Calculated properties

## tetragonal Cd4SnSe5 (cadmium tin selenide) (space group I4/mmm)
DFT-PBEsol results
atomic volume: 23.1 Å³/atom

## wurtzite CdSe (space group P63mc), +6.75% shear strain between [11-20] and [0001]
PBEsol+D3(BJ) results
electron band mass: 0.07 m0
experiment: unstrained CdSe (wurtzite, P63mc): electron mass = 0.13 m_e (300 K)

## tetragonal HgCu2SiSe4 (space group I-42m)
DFT-r2SCAN results
remark: doubtful: the gap is so narrow that the bands may be inverted
hole effective mass (harmonic mean over directions): 0.164 m0

## Tl2AgRhCl6 (space group Fm-3m)
PET-OMAD-S (machine-learned potential) results
shear modulus (VRH average): 9.29 GPa
aggregate Young's modulus Y (VRH): 25.93 GPa
elastic tensor component C11: 66.63 GPa
elastic tensor component C12: 28.47 GPa
elastic tensor component C44: 5.48 GPa
Poisson's ratio (Voigt–Reuss–Hill average): 0.395

## Ba2SnAsBi (space group Cmc21)
MACE-MPA-0 (machine-learned potential) results
atomic volume: 38.1 Å³/atom

## triclinic VTaS4 (vanadium tantalum sulfide) (space group P-1)
DFT-PBEsol results
shear modulus (VRH average): 61.89 GPa
aggregate Young's modulus Y (VRH): 149.2 GPa
highest zone-center phonon frequency of the computed cell: 446.8 cm-1
ΔE relative to the P2/c configuration: 2.879 meV atom⁻¹
Poisson's ratio (Voigt–Reuss–Hill average): 0.205
longitudinal sound velocity vl (polycrystalline): 5.404 km/s

## CaIn2Pb (space group P4/mmm)
DFT-PBEsol results
DOS near EF (about ±0.2 eV): 0.436 states/eV per atom
mean Fermi velocity ⟨vF⟩: 8.004 10⁵ m/s
shear modulus (VRH average): 18.88 GPa
aggregate Young's modulus Y (VRH): 49.54 GPa
elastic tensor component C11: 63.84 GPa
elastic tensor component C12: 33.50 GPa

## triclinic C20H10N4S2 (space group P-1)
B3LYP results
calculated direct band gap: 1.804 eV

## hexagonal BiSeBr (space group P63mc)
RPA@r2SCAN results
ΔEf: -0.64 eV/atom

## monoclinic ordered Sn0.5Ge0.5Pb2 (space group Cm), at 4 GPa
DFT-r2SCAN results
unit-cell parameter a: 15.24 Å
length of lattice vector b: 4.547 Å
lattice constant c: 6.519 Å
ρ_calc: 8.297 g cm⁻³
mean nearest-neighbour distance: 2.706 Å
minimum first-shell coordination distance d_min of Pb: 2.668 Å

## cubic Pd-Ag-Zn-Tl compound PdAgZnTl (space group F-43m)
DFT-r2SCAN results
DOS near EF (about ±0.2 eV): 0.341 states/eV per atom
mean Fermi velocity ⟨vF⟩: 9.872 10⁵ m/s
shear modulus (VRH average): 4.53 GPa
aggregate Young's modulus Y (VRH): 13.40 GPa
elastic tensor component C11: 100.2 GPa
elastic tensor component C12: 98.50 GPa

## W3Pb (space group Pm-3n), +0.5% biaxial strain in the (111) plane
DFT-r2SCAN results
unit-cell parameter a: 5.183 Å
ρ_calc: 18.10 g cm⁻³
mean nearest-neighbour distance: 2.667 Å
minimum first-shell coordination distance d_min of Pb: 2.893 Å
largest Pb–ligand distance in the first coordination shell: 2.901 Å
strain along the (111) plane normal: -0.593 %